First-principles data

Q: What does r2SCAN meta-GGA give for the point defect Br_S in Cd3 S2 Se1 (Imm2) (1 in every 10 substituted)?
A: The lattice constant a is 4.261 Å, the lattice constant b is 12.76 Å, the lattice constant c is 6.018 Å, the mean distance from the doped site to its 4 nearest neighbours is 2.897 Å and the change in volume per atom is 2.935 %.

Q: What does GGA-PBEsol give for Nb4 Ni1 Si1 (P4/mcc)?
A: The lattice constant a is 6.163 Å and the lattice constant c is 4.924 Å.